Q: What does r2SCAN+rVV10 with HSE06 band edges give for the W (110)–MgO (110) interface?
A: The φ_Bn is 2.45 eV.

Task: estimate the r2SCAN+rVV10 with HSE06 band edges result for CaCN2 (01-12) contacted by TiC (100) (remark: this method failed a lab check: a barrier's change between two metals on one substrate).
Answer: φ_Bn 2.92 eV and φ_Bp 1.94 eV

Q: What does r2SCAN+rVV10 with HSE06 band edges give for the Pt (001)–LaOBr (001) interface?
A: The φ_Bn is 2.00 eV.

Task: estimate the r2SCAN+rVV10 with HSE06 band edges result for P63/mmc NiSb(10-10) on Pm-3m LaAlO3(110) (remark: this method failed a lab check: a barrier's change between two metals on one substrate).
Answer: φ_Bn 2.04 eV and φ_Bp 2.83 eV

Q: What does r2SCAN+rVV10 with HSE06 band edges give for YOF (0001) contacted by Ti3B4 (001) (remark: this method failed a lab check: a barrier's change between two metals on one substrate)?
A: The φ_Bn is 1.11 eV and the φ_Bp is 5.55 eV.

Task: estimate the r2SCAN+rVV10 with HSE06 band edges result for P63/mmc NiAs(10-10) on Fd-3m ZnAl2S4(110) (remark: this method failed a lab check: a barrier's change between two metals on one substrate).
Answer: φ_Bn 1.25 eV and φ_Bp 2.17 eV

Task: estimate the r2SCAN+rVV10 with HSE06 band edges result for Fm-3m Ag(111) on P63/mmc WS2(0001) (remark: this method failed a lab check: a barrier's change between two metals on one substrate).
Answer: φ_Bn 0.437 eV and φ_Bp 1.07 eV

Q: What does r2SCAN+rVV10 with HSE06 band edges give for Ba3V2O8 (0001) contacted by Ti (0001) (remark: this method failed a lab check: a barrier's change between two metals on one substrate)?
A: The φ_Bn is 0.496 eV and the φ_Bp is 4.85 eV.

Q: What does r2SCAN+rVV10 with HSE06 band edges give for LiB3O5 (100) contacted by Ta2N (10-10) (remark: this method failed a lab check: a barrier's change between two metals on one substrate)?
A: The φ_Bn is 2.87 eV and the φ_Bp is 5.55 eV.

Task: estimate the r2SCAN+rVV10 with HSE06 band edges result for cubic SrZrO3 (100) contacted by Cu (100) (remark: this method failed a lab check: a barrier's change between two metals on one substrate).
Answer: φ_Bn 1.43 eV and φ_Bp 3.42 eV

Task: estimate the r2SCAN+rVV10 with HSE06 band edges result for CuSbS2 (001) contacted by CuAl2 (101) (remark: this method failed a lab check: a barrier's change between two metals on one substrate).
Answer: φ_Bn 0.386 eV and φ_Bp 1.25 eV

Task: estimate the r2SCAN+rVV10 with HSE06 band edges result for the Pb (111)–rutile-structured TiO2 (101) interface.
Answer: φ_Bn 0.400 eV

Task: estimate the r2SCAN+rVV10 with HSE06 band edges result for monolayer ZrS2 on Ca2N (remark: the sheet didn't stay whole; this method failed a lab check: a barrier's change between two contacts, against spectra).
Answer: φ_Bn 0.276 eV and φ_Bp 1.71 eV

Q: What does r2SCAN+rVV10 with HSE06 band edges give for RbDyO2 (0001) contacted by W2C (101) (remark: this method failed a lab check: a barrier's change between two metals on one substrate; 4f levels left out)?
A: The φ_Bn is 4.30 eV and the φ_Bp is 0.738 eV.

Q: What does r2SCAN+rVV10 with HSE06 band edges give for cubic ZrO2 (110) contacted by Pt2Ge (10-10) (remark: this method failed a lab check: a barrier's change between two metals on one substrate)?
A: The φ_Bn is 2.44 eV and the φ_Bp is 2.55 eV.

Task: estimate the r2SCAN+rVV10 with HSE06 band edges result for Si2N2O (110) contacted by Mo (110) (remark: this method failed a lab check: a barrier's change between two metals on one substrate).
Answer: φ_Bn 3.62 eV and φ_Bp 3.03 eV

Q: What does r2SCAN+rVV10 with HSE06 band edges give for cubic La2O3 (110) contacted by Co2AlSi2 (11-20) (remark: this method failed a lab check: a barrier's change between two metals on one substrate)?
A: The φ_Bn is 1.97 eV and the φ_Bp is 2.94 eV.

Task: estimate the r2SCAN+rVV10 with HSE06 band edges result for Ag2BaSnSe4 (010) contacted by Nb (110) (remark: this method failed a lab check: a barrier's change between two metals on one substrate).
Answer: φ_Bn 0.772 eV and φ_Bp 0.100 eV

Q: What does r2SCAN+rVV10 with HSE06 band edges give for GaAs (110) contacted by Pd2Ge (10-10) (remark: this method failed a lab check: a barrier's change between two metals on one substrate)?
A: The φ_Bn is 0.830 eV and the φ_Bp is 0.476 eV.

Q: What does r2SCAN with HSE06 band edges give for IrSi deposited on GaAs (001) (remark: this method failed a lab check: a barrier's change between two contacts on one III–V crystal; this method failed a lab check: a barrier's change between two nitrides or other such compounds on Si or Ge)?
A: The φ_Bn is 0.694 eV and the φ_Bp is 0.532 eV.

Q: What does r2SCAN+rVV10 with HSE06 band edges give for Sr2ZnN2 (110) contacted by SrPd5 (10-10) (remark: this method failed a lab check: a barrier's change between two metals on one substrate)?
A: The φ_Bn is 0.551 eV and the φ_Bp is 1.07 eV.

Q: What does r2SCAN+rVV10 with HSE06 band edges give for SiGe (110) contacted by Pd7Se2 (001) (remark: this method failed a lab check: a barrier's change between two metals on one substrate)?
A: The φ_Bn is 0.867 eV and the φ_Bp is 0.141 eV.

Q: What does r2SCAN+rVV10 with HSE06 band edges give for the TiN (001)–quartz-structured SiO2 (0001) interface?
A: The φ_Bn is 0.706 eV.

Q: What does r2SCAN+rVV10 with HSE06 band edges give for Im-3m K(111) on P-3m1 HfSe2(0001) (remark: this method failed a lab check: a barrier's change between two metals on one substrate)?
A: The φ_Bn is 0.157 eV and the φ_Bp is 0.842 eV.